monoclinic Na₂CuSbS₃ (P2₁/c), 121Sb Mössbauer parameters by r²SCAN -> isomer shift against InSb (Sb) -2.39 mm/s, quadrupole coupling (Sb) 11.09 mm/s, field gradient Vzz (Sb) -25.3 ×10²¹ V/m², field gradient's asymmetry (Sb) 0.17
Sc4CuC2Sb (P-6m2), 121Sb Mössbauer spectrum by r²SCAN -> isomer shift against InSb (Sb) -0.83 mm/s, quadrupole coupling (Sb) 15.80 mm/s, field gradient Vzz (Sb) -36.0 ×10²¹ V/m², field gradient's asymmetry (Sb) 0.00
MgRh2Sb (I4/mmm), 121Sb Mössbauer spectrum by r²SCAN -> isomer shift against InSb (Sb) 3.11 mm/s, quadrupole coupling (Sb) 1.76 mm/s, field gradient Vzz (Sb) -4.01 ×10²¹ V/m², field gradient's asymmetry (Sb) 0.00
monoclinic Y₆Si₂SbTe₃ (C2/m), 121Sb Mössbauer parameters by r2SCAN+rVV10 -> isomer shift against InSb (Sb) 1.59 mm/s, quadrupole coupling (Sb) -0.65 mm/s, field gradient Vzz (Sb) 1.49 ×10²¹ V/m², field gradient's asymmetry (Sb) 0.86